First-principles data

We ran HSE06+D3(BJ)//r2SCAN+rVV10 on a 2-atom W nanocluster on the Si(100)-(2×1) surface whose dimer atoms are each terminated by one H (minimum-energy geometry found, adsorbate–surface reaction allowed) (remark: the same calculation in r2SCAN+rVV10 missed its lab check; an atom lies within the surface; includes the cost of raising sunken adatoms to the surface; it reacts with the surface, and a lower structure may well be missing) and found that its energy gain per atom on clustering of isolated adatoms (positive if clustering is favourable) is 0.25 eV.
When a 4-atom Ag cluster on Rh(111) (lowest form found, unreacted with the surface) is calculated with PBEsol (remark: the same calculation in r2SCAN+rVV10 missed its lab check), the energy gain per atom on clustering of isolated adatoms (positive if clustering is favourable) is 0.21 eV, the dissociation energy for loss of one atom as an isolated adatom is 0.32 eV, the E_form per atom (vs. bulk metal) is 0.08 eV, the cluster binding energy per atom with respect to atoms in vacuum (> 0 if bound) is 3.00 eV and the ΔE of fission into supported clusters of size 2 and 2 is 0.51 eV.
When a 2-atom Mg cluster on bare TiN(100) (lowest form found, unreacted with the surface) is calculated with r2SCAN+rVV10 (remark: this method missed its lab check), the energy gain per atom on clustering of isolated adatoms (positive if clustering is favourable) is 0.30 eV, the dissociation energy for loss of one atom as an isolated adatom is 0.59 eV, the E_form per atom (vs. bulk metal) is 0.69 eV and the cluster binding energy per atom with respect to atoms in vacuum (> 0 if bound) is 1.13 eV.
We ran HSE06+D3(BJ)//r2SCAN+rVV10 on iron cluster (n = 6) on a monolayer WS2 support (most stable cluster geometry obtained, surface reaction not included) (remark: the same calculation in r2SCAN+rVV10 missed its lab check) and found that its energy gain per atom on clustering of isolated adatoms (positive if clustering is favourable) is 1.15 eV and its cluster binding energy per atom with respect to atoms in vacuum (> 0 if bound) is 1.93 eV.
When a 2-atom Ni cluster on β-Si3N4(10-10) with 4.5 NH2 and 4.5 NH per nm² (most stable cluster geometry obtained, surface reaction not included) is calculated with HSE06+D3(BJ)//r2SCAN+rVV10 (remark: the same calculation in r2SCAN+rVV10 missed its lab check; may include a change of the surface itself; an atom lies within the surface; a lower flat form between the capping groups may have been missed; rests on an intact structure that is metastable against reacting with the surface), the energy gain per atom on clustering of isolated adatoms (positive if clustering is favourable) is 0.93 eV and the dissociation energy for loss of one atom as an isolated adatom is 1.87 eV.
When Mo_6 on hydroxylated m-HfO2(-111) (2.3 terminal and 2.3 bridging OH groups per nm²) (most stable cluster geometry obtained, surface reaction not included) is calculated with HSE06+D3(BJ)//r2SCAN+rVV10 (remark: the same calculation in r2SCAN+rVV10 missed its lab check; the intact adatom is only metastable; rests on an intact structure that is metastable against reacting with the surface), the energy gain per atom on clustering of isolated adatoms (positive if clustering is favourable) is 2.03 eV.
We ran HSE06+D3(BJ)//r2SCAN+rVV10 on Zn_2 on clean rutile TiO2(110) (most stable cluster geometry obtained, surface reaction not included) (remark: the same calculation in r2SCAN+rVV10 missed its lab check; depends on the slab's thickness) and found that its energy gain per atom on clustering of isolated adatoms (positive if clustering is favourable) is 0.22 eV, its dissociation energy for loss of one atom as an isolated adatom is 0.44 eV and its cluster binding energy per atom with respect to atoms in vacuum (> 0 if bound) is 0.54 eV.
We ran rev-vdW-DF2 on a 3-atom In nanocluster on a single-layer 1T-PtSe2 nanosheet (most stable cluster geometry obtained, surface reaction not included) (remark: the same calculation in r2SCAN+rVV10 missed its lab check) and found that its energy gain per atom on clustering of isolated adatoms (positive if clustering is favourable) is 0.03 eV, its dissociation energy for loss of one atom as an isolated adatom is 0.13 eV and its cluster binding energy per atom with respect to atoms in vacuum (> 0 if bound) is 1.85 eV.